First-principles data

[rev-vdW-DF2//r2SCAN+rVV10] α-cristobalite SiO2(101) with 4.9 Q3 silanols (single Si-OH) per nm², reaction O-SiMe3* + SiH2(NEt2)2 → O-SiH2(NEt2)* + SiMe3(NEt2) (inhibitor's displacement; following O-H* + SiMe3(NMe2) → O-SiMe3* + HNMe2; the grafted Si is bonded to one O of the surface), 1.63 nm² cell (remark: not checked against measurements): E_ads of the unreacted molecule (negative = bound) = -0.92 eV, net reaction energy including product desorption, from separated reactants to separated products = -0.04 eV, energy change from separated reactants to products still adsorbed on the surface = -0.56 eV, energy needed to release the adsorbed product into the gas phase = 0.52 eV
[HSE06-D3(BJ)//r2SCAN+rVV10] Si(100)(2×1)-F, one F atop each dimer atom, etch step (*Si)2(*SiF)Si• + HBr(g) → (*Si)2(*SiF)SiBr + H(g) (the dangling bond taking Br from HBr), 1.18 nm² cell (remark: not checked against measurements): adsorption energy E_ads prior to reaction, with negative values for exothermic adsorption = -0.34 eV, reaction energy ΔE = E(separated products) − E(separated reactants) = 0.25 eV, reaction energy with products still adsorbed, relative to the separated reactants = 0.23 eV, energy of the desorbed gaseous product relative to its adsorbed state = 0.01 eV